{"compound": "bare Cu(111) against SiOCH (modelled by methylated amorphous SiO2 with 2.8 Si-CH3 and 1.4 OH per nm²)", "system": "initial uptake of bis(ethylcyclopentadienyl)ruthenium after the inhibitor (diethylamino)trimethylsilane (100 Pa; a full layer wherever it stays), precursor at 10 Pa", "method": "transition-state theory on r2SCAN+rVV10 (no better than guessing on published processes)", "remark": "this method missed its lab check on sticking probabilities; first steps on ideal surfaces, not a film's selectivity; one patch of a glass that a learned potential made; the limits are for a further step that takes 1 s or no time; the slab may have a lower form; this approach missed its lab check on selectivity; uptake on Cu(111) may be too high", "lower bound on log10 of the ratio of uptake rates, Cu(111) to SiOCH, at 150 °C": 25.5, "upper end of the range of log10(rate on Cu(111) / rate on SiOCH) for uptake at 150 °C": 27.9}